[scalar-relativistic r2SCAN] pair of neutral Be and Ti atoms in vacuum, lowest state found, E_int/Vnn, with Vnn the nuclear repulsion energy (remark: not checked against measurements; r2SCAN's free Ti atom has a configuration that isn't the lowest in CCSD(T)): screening function at r = 0.6 Å = 0.0692, screening function at r = 0.7 Å = 0.0494, screening function at r = 0.8 Å = 0.0340, screening function at r = 0.9 Å = 0.0229, screening function at r = 1 Å = 0.0155, screening function at r = 1.1 Å = 0.0107
[scalar-relativistic CCSD(T)] pair of neutral Nb and Ir atoms in vacuum, lowest state identified, spin-unrestricted SCF (remark: less sure, as one determinant describes the pair poorly; unlike r2SCAN's): excess of α over β electrons at an interatomic distance of 2 Å = 0.00
[HSE06 ΔSCF on r2SCAN geometries] HfZrO4 in Pc, V_{O}-H_{i} complex, polar orthorhombic phase, Hf and Zr in alternate (001) planes, charge +1, on the O site with 2 Hf at 2.04 to 2.14 Å and 1 Zr at 2.17 Å, atom: O with 2 Hf at 2.10 to 2.31 Å and 2 Zr at 2.17 to 2.23 Å, 2.4 Å from the defect (remark: such values missed their lab check; the H fills the vacancy): ΔEB(O 1s) relative to the same site in the perfect lattice = 0.29 eV, O 1s XPS chemical shift vs. the mean of all oxygen sites in the defect-free crystal = 0.53 eV
[DFT-r2SCAN] Ru atom inserted into amorphous La2O3, q = +3, average of the lowest-energy sites of the cells (remark: a learned potential made the glass): Ru Bader charge = 1.35 e, total magnetization = 2.3 Bohr magnetons
[r2SCAN+rVV10] bare, distorted (100) surface of cubic TaN, O atom (bonded to C, and to Ta of the surface; accepting an H bond from O) of intact adsorbed acetylacetone (enol), surface coverage 0.65 nm⁻² (remark: the thin slab distorts; the surface is metastable, as it has a lower form; at best metastable, as a reacted form is lower): d(O–C) = 1.35 angstrom, interatomic distance of the O-Ta bond (adsorbate to substrate) = 2.08 angstrom, hydrogen-bond distance to the H of the donor O–H group = 1.81 angstrom, vertical position with respect to the top non-H surface atom prior to adsorption = 1.4 angstrom
[r2SCAN+rVV10] GaBr3/hydroxylated α-Al2O3(0001), bridging OH density 15.3 nm⁻², coverage 0.73 × 10¹⁴ cm⁻², molecular state: substrate deformation energy E_def,sub = 0.80 eV, distortion energy of the adsorbate, E_dist,ads = 0.85 eV, interaction term of the adsorption energy, with adsorbate and surface in their deformed geometries = -3.64 eV, change in nonlocal dispersion energy on adsorption = -0.45 eV, ΔZPE of adsorption = 0.02 eV, highest harmonic vibrational frequency of the adsorbate = 288 cm⁻¹
[r2SCAN+rVV10] vitreous GeS2, reaction S-S + HF → S-F + H-S of one molecule with one S-S bond, at one 2.02 Å bond picked for a low product and as typical, with the attacked S bonded to 1 S and 1 Ge, and the leaving S to 1 S and 1 Ge at an angle of 105° to the bond (remark: this method missed its lab check on reaction energies; a learned potential made the glass): reaction Gibbs energy at 25 °C and 1 bar partial pressure of each gas = 1.25 eV, reaction Gibbs energy at 400 °C and 1 bar partial pressure of each gas = 1.76 eV, reaction Gibbs energy at 900 °C and 1 bar partial pressure of each gas = 2.41 eV
[DFT-HSE06] diamond cubic Si in Fd-3m, Sc on Si's site, in its lowest form at each charge: (1+/0) charge transition level above the VBM = 0.20 eV, pressure coefficient of the energy separation from the VBM up to the (+1/0) level = 50 meV/GPa, rate of change with pressure of EC − ET for the (+1/0) level = -68 meV/GPa
[DFT-r2SCAN] InGaZnO4 in a low-density amorphous state at 5.53 g/cm³, Zn atom (bonded to 4 O; to 5 O without the defect; 3.58 Å from the defect) at interstitial H (charge +1; as a hydroxyl; nearest metals Ga at 2.5 Å, In at 2.7 Å, In at 2.7 Å, In at 2.8 Å and Zn at 3.1 Å) (remark: not checked against measurements; a learned potential made the glass; without the cell's charged background, about 0.2 eV higher per unit of positive charge; with the core hole its sign may differ): initial-state Zn 1s binding energy relative to the average for zinc in the defect-free film = 0.18 eV, initial-state contribution to the Zn 1s binding energy shift, referenced to the same atom with no defect present = 0.24 eV
[r2SCAN+rVV10] one NO molecule on a freestanding h-BN monolayer with one hydrogen-passivated nanopore (a six-atom hexagon removed, 6 rim atoms, one H per rim atom), dissociated and chemisorbed (remark: bonds of the sheet break open; the molecule pulls one of the sheet's atoms from its place; one such state, which may not be the lowest): vertical distance from the center of mass (COM) to the sheet's midplane = 0.08 angstrom, centre-of-mass distance from the centre of the defect measured parallel to the sheet = 1.64 angstrom, Bader charge of the molecule's atoms together = -1.90 e, shortest O(molecule)–B(sheet) distance = 1.37 angstrom, shortest distance from the molecule's N to the sheet's N = 1.36 Å, shortest O(molecule)–H(sheet) distance = 0.96 angstrom
[r2SCAN + T-matrix and Boltzmann transport] ZnO, Li_{i} defect, defects of charge +1 at 1×10²⁰ cm⁻³, no scattering by free electrons or holes, mean over crystal directions (remark: this method missed its lab check on dopants that give free carriers; the defect's scattering is probably a little low): relative lowering of the 300 K lattice thermal conductivity = 24 %, increase in thermal resistivity at 300 K = 6.4 m K/kW
[DFT-r2SCAN] Sc impurity at the Sigma 11 (113) symmetric tilt boundary about [1-10] in fcc Cu, substituted for Cu where the boundary is most open, one solute atom per 0.85 nm² of grain boundary (remark: this method missed its lab check): dopant or impurity segregation energy, bulk Cu substitutional site as zero (negative if trapped) = -0.36 eV
[transition-state theory on r2SCAN+rVV10] hydrogenated amorphous silicon carbonitride (SiCN:H) with 39% H (modelled as Si36N22C28H54), one Ar atom, at one cell's bottleneck, in a ring of 12 Si, 5 C and 7 N atoms, centred 1.4 Å from the nearest atom of the undisturbed glass, closest contact Ar to H 2.29 Å (remark: not checked against measurements; the glass is a bond-switching model; uncertain by an order of magnitude or more; a real film may be far more permeable): cell-specific log10 permeability (mol/(m s Pa), dilute gas, T = 25 °C) = -43.8, cell-specific log10 permeability (mol/(m s Pa), dilute gas, T = 200 °C) = -32.8, cell-specific log10 permeability (mol/(m s Pa), dilute gas, T = 400 °C) = -27.3
[rev-vdW-DF2] reaction Ti(N(CH3)2)3Cp(g) + 1/2 [Al(N(CH3)2)3]2(g) + 15/2 H2(g) → TiAl(s) + 3 HN(CH3)2(g) + 3 CH3NCH2(g) + 5 CH4(g) (remark: this method missed its lab check, putting depositions too far uphill): ΔEel for the reaction = 0.78 eV, free energy of reaction, ΔGr, at 200 °C and a partial pressure of 1 bar for each gas = -0.86 eV, free energy of reaction, ΔGr, at 300 °C and a partial pressure of 1 bar for each gas = -1.37 eV, free energy of reaction, ΔGr, at 400 °C and a partial pressure of 1 bar for each gas = -1.85 eV
[HSE06 (partly with r2SCAN force constants) + T-matrix and Boltzmann transport] C in Fd-3m, interstitial N, neutral, 1 unpaired electron, 1e20 defects/cm³ (remark: the same calculation in r2SCAN missed its lab check; leaves out scattering by the defect's spin or reorientation; from a small supercell, whose images affect the defect strongly): mean inverse phonon lifetime at 4 THz from defect-induced force-constant changes alone = 0.15 ns⁻¹, mean inverse phonon lifetime at 6 THz from defect-induced force-constant changes alone = 0.87 ns⁻¹, mean inverse phonon lifetime at 8 THz from defect-induced force-constant changes alone = 3.3 ns⁻¹, mean inverse phonon lifetime at 12 THz from defect-induced force-constant changes alone = 32 ns⁻¹, mean inverse phonon lifetime at 16 THz from defect-induced force-constant changes alone = 100 ns⁻¹, mean inverse phonon lifetime at 24 THz from defect-induced force-constant changes alone = 80 ns⁻¹
[rev-vdW-DF2] CH2CCCHCHCH adsorbed on the Rh (211) facet: smallest bond length between C of the adsorbate and Rh of the surface = 2.00 angstrom, longest intra-adsorbate C-C bond length = 1.47 angstrom
[r2SCAN+rVV10] calcium- and tantalum-codoped wurtzite GaN, with 8.33% and 4.17% of cation sites occupied, respectively, unstressed, disorder represented by a single Ga42Ca4Ta2N48 quasirandom cell (remark: this method missed its lab check): in-plane optical dielectric constant (perpendicular to c) = 5.59, extraordinary component of the high-frequency dielectric tensor, E ∥ c = 5.75
[r2SCAN+rVV10] a free-standing (-101) film of 8 cation layers cut from monoclinic (P21/c) ZrO2, with 3 × (O replaced by 2 F) on each face per 35 Å² cell (remark: not checked against measurements): mean bond length of F bound to 2 cations (inside the film) = 2.21 Å, mean Bader charge of F bound to 2 cations (inside the film) = -0.80 e
[rev-vdW-DF2] N on O's site in free-standing monolayer BiOCl (remark: not checked against measurements): formation energy when neutral (from N2 gas and O2 gas) = 4.92 eV
[HSE06 on r2SCAN+rVV10 geometries] a 4-layer stack of WSe2 in AbA BaB AbA BaB stacking, sites lettered from the bottom, anions in capitals (remark: not checked against measurements): layer-resolved CBM weight (layer 1, numbered bottom to top) = 14 %, layer-resolved CBM weight (layer 2, numbered bottom to top) = 36 %, layer-resolved CBM weight (layer 3, numbered bottom to top) = 36 %, layer-resolved CBM weight (layer 4, numbered bottom to top) = 14 %
[DFT (LDA)] Ce-doped monoclinic ZrO2 (P21/c) with 6.25% of cation sites substituted, lattice-matched to the polar phase's (001) plane under +3% biaxial strain, own minimum-energy orientation, cation disorder from a single Zr30Ce2O64 SQS (remark: not checked against measurements): shortest pseudocubic lattice parameter = 5.092 angstrom, intermediate axis length of the pseudocubic unit cell = 5.195 angstrom, maximum pseudocubic lattice parameter = 5.386 angstrom
[r2SCAN-D4/SMD//B3LYP-D4] NH3-promoted cleavage of the Si–F bond by H2O in aqueous Si(OSiH3)3–F (a model cluster for fluorinated SiO2), microsolvated by 3 extra waters, 1 mol/L etchant, associative route (remark: this method missed its lab check): overall free-energy barrier ΔG‡ (25 °C, largest climb from the reactants or any earlier minimum) = 45.4 kJ/mol, per-bond log10 TST rate (rate in s⁻¹) for 1 M etchant at T = 25 °C = 4.8
[r2SCAN ΔSCF on r2SCAN+rVV10 geometries] pristine (001) facet of C54-type TiSi2, surface Ti atom (bonded to 8 Si, and to N of the adsorbate; level with the adsorbate-free surface's top heavy atom) beside intact adsorbed pyridine, surface coverage 0.64 nm⁻² (remark: its lab check passed, but had no case like this; the thin slab distorts; the surface is metastable, as it has a lower form): ΔBE(Ti 2p3/2) vs. the substrate peak = 0.59 eV, Ti 2p3/2 XPS shift due to initial-state effects, measured from the substrate's own peak = 0.92 eV, final-state term of ΔEB(Ti 2p3/2) relative to the substrate peak = -0.33 eV
[DFT-r2SCAN] fcc Ir(111)/TiN(111)/fcc Ir(111) junction with 11 atomic layers of N-terminated rock-salt TiN, written from the bottom layer up, lattice-matched with 16:13:16 surface cells, strains up to 0.5%, close-packed rows misoriented by 14° at the lower interface and 14° at the upper, upper lead in the same crystal orientation as the lower (remark: this method missed its lab check; an idealized interface; a lower structure may exist): interface work of adhesion, TiN/top Ir = 1.85 J/m²
[binary-encounter-Bethe (BEB) theory on Hartree-Fock orbitals with an ωB97M-V threshold] gaseous SeF2, name: selenium difluoride (remark: not checked against measurements): total electron impact ionisation cross-section at 70 eV = 5.12 Å², total electron impact ionisation cross-section at 100 eV = 5.26 Å², total electron impact ionisation cross-section at 200 eV = 4.54 Å², total electron impact ionisation cross-section at 500 eV = 2.87 Å², total electron impact ionisation cross-section at 1000 eV = 1.80 Å²
[CCSD(T)//ωB97X-D3(BJ)] the gas-phase dissociation AlF2Cl → AlFCl + F (remark: not checked against measurements): bond dissociation energy at 0 K = 6.68 eV
[one-shot HSE06 on r2SCAN+rVV10 orbitals and geometries] slab model of the orthorhombic Pca21 HfO2 (001) surface (free-standing, 6 cation layers), polar axis c, 1×2 cell, with 2 × (OH⁻ added on the positive face and H⁺ added on the negative face), doped with 1 N for O and 1 F for O per 52 Å² cell, dopants in the outermost cation layer at the polarization's positive face (remark: the same calculation in r2SCAN+rVV10 missed its lab check; includes a lasting rearrangement of the host): segregation energy E_seg relative to the slab center (negative = favorable) = -1.059 eV per N
[r2SCAN + T-matrix] zinc-blende BP in F-43m, Ge on P's site, charge -1 (remark: not checked against measurements): frequency of resonant phonon scattering = 5.6 THz
[r2SCAN+rVV10//rev-vdW-DF2] Co(CH2CHCH2)(CO)3(ads) on CoAl(110) with Al/Co termination (remark: the same calculation in rev-vdW-DF2 missed its lab check on binding energies; the slab's lower magnetic state isn't used): adsorption free energy in the harmonic approximation at 200 °C and 10 Pa = 0.50 eV, adsorption free energy in the harmonic approximation at 300 °C and 10 Pa = 0.79 eV, adsorption free energy in the harmonic approximation at 400 °C and 10 Pa = 1.07 eV
[DFT-r2SCAN] amorphous oxide of In and Ga in the atomic ratio 1:2, In atom (neighbours O at 2.06, 2.11, 2.14, 2.16 and 2.22 Å; nearest metal In at 2.95 Å; 2.22 Å from the defect) at an O vacancy (charge +1; the missing O was bonded to 2 In and 2 Ga; nearest metals Ga at 1.8 Å, In at 2.1 Å, In at 2.2 Å, Ga at 2.5 Å and Ga at 3.8 Å) (remark: a learned potential made the glass; this form is never the stable one in HSE06): s contribution to the local spin moment in the PAW sphere = 0.003 electrons, p component of the local spin magnetization in the PAW sphere = 0.004 electrons, local d spin magnetization in the PAW sphere = 0.006 electrons
[B2GP-PLYP-D3(BJ)//ωB97X-D3(BJ)] gas-phase electron-impact dissociative ionization BH2(NCO) + e⁻ → NCO⁺ + BH2 + 2e⁻ (remark: not checked against measurements): thermodynamic threshold energy at 0 K = 17.66 eV
[RPBE] a fault with a vector of about [0.67 -0.33 0.16], which began as the Al-rich antiphase boundary on (1 1 1) with displacement vector 1/2[1 -1 1] in CsCl-type IrAl (remark: not checked against measurements; it slid to another displacement vector as it relaxed): antiphase domain boundary energy at the elemental aluminum chemical potential = -0.214 J/m²